{"formula": "Ga₂Sn₃O₉", "sg": "No. 167", "case": "spin-paired calculation", "xc": "r2SCAN+rVV10", "density [g/cm³]": 6.90, "cohesive energy [eV/atom]": 4.97}
{"formula": "Ca₄HfSi₄O₁₄·5H₂O", "sg": "No. 1", "xc": "r2SCAN+rVV10", "density [g/cm³]": 3.35, "energy above competing phases [meV/atom]": 39, "cohesive energy [eV/atom]": 5.40}
{"formula": "La2FeGe4", "sg": "Amm2", "xc": "DFT (r2SCAN)", "density [g/cm³]": 6.62, "energy above competing phases [meV/atom]": 40, "cohesive energy [eV/atom]": 4.63, "states at Fermi level [per eV per atom]": 0.45}
{"formula": "L12 MnNi₃", "sg": "No. 221", "xc": "DFT (r2SCAN)", "density [g/cm³]": 8.59, "energy above competing phases [meV/atom]": -33, "cohesive energy [eV/atom]": 4.48, "states at Fermi level [per eV per atom]": 0.44}
{"formula": "Hf₂GeO₆", "sg": "No. 15", "xc": "DFT (r2SCAN)", "density [g/cm³]": 9.14, "energy above competing phases [meV/atom]": 29, "cohesive energy [eV/atom]": 6.86}
{"formula": "SrSnGeO5", "sg": "Pbam", "xc": "DFT (r2SCAN)", "density [g/cm³]": 5.83, "cohesive energy [eV/atom]": 5.13}
{"formula": "Ag₂HfO₃", "sg": "No. 185", "xc": "DFT (r2SCAN)", "density [g/cm³]": 8.03, "energy above competing phases [meV/atom]": 35, "cohesive energy [eV/atom]": 5.38}
{"formula": "RbAl(SeO4)2", "sg": "P-3", "xc": "DFT (r2SCAN)", "density [g/cm³]": 3.70, "energy above competing phases [meV/atom]": -47, "cohesive energy [eV/atom]": 4.18}
{"formula": "CrRuAl₃", "sg": "No. 156", "xc": "DFT (r2SCAN)", "density [g/cm³]": 4.78, "energy above competing phases [meV/atom]": 253, "cohesive energy [eV/atom]": 4.41, "states at Fermi level [per eV per atom]": 0.43}
{"formula": "RbGdCdSe₃", "sg": "No. 63", "xc": "r2SCAN+rVV10", "density [g/cm³]": 5.50, "energy above competing phases [meV/atom]": 17, "cohesive energy [eV/atom]": 3.99}
{"formula": "L10 Ni2FeGa", "sg": "I4/mmm", "xc": "DFT (r2SCAN)", "density [g/cm³]": 8.65, "energy above competing phases [meV/atom]": 24, "cohesive energy [eV/atom]": 4.44, "states at Fermi level [per eV per atom]": 1.09}
{"formula": "NiSb₂Te₅", "sg": "No. 1", "xc": "r2SCAN+rVV10", "density [g/cm³]": 6.55, "energy above competing phases [meV/atom]": 46, "cohesive energy [eV/atom]": 3.00, "states at Fermi level [per eV per atom]": 0.18}
{"formula": "TiRu₂O₆", "sg": "No. 14", "xc": "DFT (r2SCAN)", "density [g/cm³]": 6.10, "energy above competing phases [meV/atom]": 12, "cohesive energy [eV/atom]": 5.71, "states at Fermi level [per eV per atom]": 0.28}
{"formula": "Li7Ni2N3", "sg": "P-3m1", "xc": "DFT (r2SCAN)", "density [g/cm³]": 2.69, "energy above competing phases [meV/atom]": 2, "cohesive energy [eV/atom]": 3.32}
{"formula": "Mg₃NTe₂", "sg": "No. 164", "xc": "r2SCAN+rVV10", "density [g/cm³]": 4.90, "energy above competing phases [meV/atom]": 307, "cohesive energy [eV/atom]": 3.19, "states at Fermi level [per eV per atom]": 0.17}
{"formula": "NiScRhO₅", "sg": "No. 14", "xc": "r2SCAN+U", "density [g/cm³]": 5.41, "states at Fermi level [per eV per atom]": 0.293}
{"formula": "YBiIrO₅", "sg": "No. 62", "xc": "r2SCAN+rVV10", "density [g/cm³]": 8.39, "energy above competing phases [meV/atom]": 180, "cohesive energy [eV/atom]": 5.45, "states at Fermi level [per eV per atom]": 0.23}
{"formula": "(NH₄)₃Ta₃Cl₁₀", "sg": "No. 166", "xc": "DFT (r2SCAN)", "density [g/cm³]": 3.24, "energy above competing phases [meV/atom]": -6, "cohesive energy [eV/atom]": 3.81}
{"formula": "Co₃RhSi₂", "sg": "No. 166", "xc": "DFT (r2SCAN)", "density [g/cm³]": 8.02, "energy above competing phases [meV/atom]": 24, "cohesive energy [eV/atom]": 5.25, "states at Fermi level [per eV per atom]": 0.45}
{"formula": "Li₆TiSi", "sg": "No. 31", "xc": "DFT (r2SCAN)", "density [g/cm³]": 1.24, "energy above competing phases [meV/atom]": 56, "cohesive energy [eV/atom]": 2.52, "states at Fermi level [per eV per atom]": 0.44}
{"formula": "Ba2Ti2Te5", "sg": "P212121", "xc": "DFT (r2SCAN)", "density [g/cm³]": 5.37, "energy above competing phases [meV/atom]": 46, "cohesive energy [eV/atom]": 4.13}
{"formula": "TlGeTe", "sg": "No. 166", "xc": "r2SCAN+rVV10", "density [g/cm³]": 7.05, "energy above competing phases [meV/atom]": 212, "cohesive energy [eV/atom]": 2.98, "states at Fermi level [per eV per atom]": 0.06}
{"formula": "Hf₃Co₄Ru₂Sn₃", "sg": "No. 139", "xc": "DFT (r2SCAN)", "density [g/cm³]": 11.81, "energy above competing phases [meV/atom]": 21, "cohesive energy [eV/atom]": 5.50, "states at Fermi level [per eV per atom]": 0.24}
{"formula": "BaGa₂GeTe₅", "sg": "No. 2", "xc": "DFT (r2SCAN)", "density [g/cm³]": 5.26, "cohesive energy [eV/atom]": 3.26}
{"formula": "Ba₃Nb₂Mo₂O₁₂", "sg": "No. 15", "xc": "DFT (r2SCAN)", "density [g/cm³]": 6.24, "energy above competing phases [meV/atom]": 36, "cohesive energy [eV/atom]": 6.23}
{"formula": "Cu₂MnTiO₆", "sg": "No. 1", "xc": "r2SCAN+U", "density [g/cm³]": 5.50}
{"formula": "HfNiAs₂", "sg": "No. 187", "xc": "r2SCAN+rVV10", "density [g/cm³]": 9.58, "cohesive energy [eV/atom]": 5.16, "states at Fermi level [per eV per atom]": 0.468}
{"formula": "Co4Pt3Sb", "sg": "R-3m", "xc": "DFT (r2SCAN)", "density [g/cm³]": 13.87, "energy above competing phases [meV/atom]": 232, "cohesive energy [eV/atom]": 4.78, "states at Fermi level [per eV per atom]": 0.48}
{"formula": "GeMoO4", "sg": "P-1", "xc": "DFT (r2SCAN)", "density [g/cm³]": 6.41, "cohesive energy [eV/atom]": 5.40}
{"formula": "Fe₂Si₂O₇", "sg": "No. 12", "xc": "r2SCAN+U", "density [g/cm³]": 3.94, "energy above competing phases [meV/atom]": 42}
{"formula": "MnFeGe", "sg": "No. 164", "xc": "DFT (r2SCAN)", "density [g/cm³]": 7.73, "cohesive energy [eV/atom]": 3.98, "states at Fermi level [per eV per atom]": 0.565}
{"formula": "BiRuO₄", "sg": "No. 33", "xc": "DFT (r2SCAN)", "density [g/cm³]": 8.18, "energy above competing phases [meV/atom]": 7, "cohesive energy [eV/atom]": 4.52}